r²SCAN gives tetragonal AlMnY in P4_122 a crystal density of 4.72 g/cm^3, a cohesive energy of the solid of 4.03 eV/atom and a total density of states (TDOS) at EF of 0.899 per eV per atom. r²SCAN gives cubic Ru2HfPa in Fm-3m a crystal density of 13.72 g/cm^3, a cohesive energy of the solid of 6.78 eV/atom and a total density of states (TDOS) at EF of 1.195 per eV per atom. r2SCAN+rVV10 gives orthorhombic MnRb2Se2 in Ibam a crystal density of 3.96 g/cm^3, an E_hull (compound itself excluded from the hull) of -36 meV per atom and a cohesive energy of the solid of 3.39 eV/atom. r²SCAN predicts that tetragonal Ir2FeMn in P4/mmm has a crystal density of 15.11 g/cm^3, an E_hull (compound itself excluded from the hull) of 58 meV per atom, a cohesive energy of the solid of 5.81 eV/atom and a total density of states (TDOS) at EF of 0.71 per eV per atom. r²SCAN gives tetragonal RhLuH3 in P4/nmm a crystal density of 9.87 g/cm^3, a cohesive energy of the solid of 3.91 eV/atom and a total density of states (TDOS) at EF of 0.216 per eV per atom. r²SCAN predicts that tetragonal UKAsS in P4/nmm has a crystal density of 4.54 g/cm^3, an E_hull (compound itself excluded from the hull) of 231 meV per atom, a cohesive energy of the solid of 4.19 eV/atom and a total density of states (TDOS) at EF of 0.45 per eV per atom. r²SCAN predicts that rhombohedral TaGaCa2O6 in R-3 has a crystal density of 6.14 g/cm^3 and a cohesive energy of the solid of 6.23 eV/atom. r2SCAN+rVV10 predicts that hexagonal FeYI in P6_3/mmc has a crystal density of 5.71 g/cm^3, a cohesive energy of the solid of 4.26 eV/atom and a total density of states (TDOS) at EF of 0.36 per eV per atom. r²SCAN predicts that orthorhombic AlEr2Si2 in Immm has a crystal density of 7.06 g/cm^3, an E_hull (compound itself excluded from the hull) of -6 meV per atom and a total density of states (TDOS) at EF of 0.43 per eV per atom. GGA-PBE predicts that cubic Rh3Ru4Sc8 in Pm-3m has a crystal density of 6.74 g/cm^3, an E_hull (compound itself excluded from the hull) of 16 meV per atom, a cohesive energy of the solid of 5.84 eV/atom and a total density of states (TDOS) at EF of 0.49 per eV per atom. r²SCAN predicts that triclinic NbMnF6 in P-1 has a crystal density of 3.68 g/cm^3, an E_hull (compound itself excluded from the hull) of -8 meV per atom and a cohesive energy of the solid of 4.99 eV/atom. GGA-PBE predicts that orthorhombic molybdenum dichloride dioxide (MoO2Cl2) in Pnma has a crystal density of 2.70 g/cm^3, an E_hull (compound itself excluded from the hull) of -43 meV per atom and a cohesive energy of the solid of 4.59 eV/atom. Measurements on MoO2Cl2 (phase not stated) find a density of 3.31 g/cm³ (290 K). r²SCAN gives monoclinic SrCu2CdC4N4 in Pm a crystal density of 3.38 g/cm^3, a cohesive energy of the solid of 5.04 eV/atom and a total density of states (TDOS) at EF of 0.134 per eV per atom. GGA-PBE predicts that monoclinic Mn3Cu2O8 in C2/m has a crystal density of 5.22 g/cm^3, an E_hull (compound itself excluded from the hull) of 18 meV per atom, a cohesive energy of the solid of 4.68 eV/atom and a total density of states (TDOS) at EF of 0.48 per eV per atom. When it is measured, the density is 5.23 g/cm³ (monoclinic, single crystal, directly measured density, not X-ray). r²SCAN gives orthorhombic Au4EuGe2 in Cmmm a crystal density of 12.87 g/cm^3, an E_hull (compound itself excluded from the hull) of 14 meV per atom, a cohesive energy of the solid of 3.77 eV/atom and a total density of states (TDOS) at EF of 0.43 per eV per atom. r²SCAN gives monoclinic CrMn3Mg2O8 in C2/m a crystal density of 4.41 g/cm^3, an E_hull (compound itself excluded from the hull) of 26 meV per atom and a cohesive energy of the solid of 5.21 eV/atom. r2SCAN+D4 predicts that tetragonal GaOI in P4/nmm has a crystal density of 5.29 g/cm^3 and an E_hull (compound itself excluded from the hull) of 151 meV per atom. r²SCAN gives tetragonal VAsO4 in I4_1md a crystal density of 5.38 g/cm^3, an E_hull (compound itself excluded from the hull) of 72 meV per atom, a cohesive energy of the solid of 5.04 eV/atom and a total density of states (TDOS) at EF of 0.07 per eV per atom. r²SCAN predicts that tetragonal Ru2KP2 in I4/mmm has a crystal density of 4.98 g/cm^3, a cohesive energy of the solid of 4.78 eV/atom and a total density of states (TDOS) at EF of 0.43 per eV per atom. r²SCAN predicts that triclinic CrO2·H2O in P1 has a crystal density of 2.97 g/cm^3, an E_hull (compound itself excluded from the hull) of 68 meV per atom and a cohesive energy of the solid of 4.33 eV/atom. r2SCAN+U predicts that orthorhombic PdNiCsF5 in Imma has a crystal density of 5.07 g/cm^3 and an E_hull (compound itself excluded from the hull) of -13 meV per atom. r2SCAN+rVV10 gives orthorhombic AgRb2As in Cmcm a crystal density of 4.58 g/cm^3 and a cohesive energy of the solid of 2.44 eV/atom. r²SCAN gives YPd in Pm-3m a crystal density of 7.58 g/cm^3, an E_hull (compound itself excluded from the hull) of 35 meV per atom, a cohesive energy of the solid of 5.00 eV/atom and a total density of states (TDOS) at EF of 0.56 per eV per atom. r²SCAN gives CrOs2Be in Fm-3m a crystal density of 15.23 g/cm^3, an E_hull (compound itself excluded from the hull) of 133 meV per atom, a cohesive energy of the solid of 5.88 eV/atom and a total density of states (TDOS) at EF of 0.70 per eV per atom.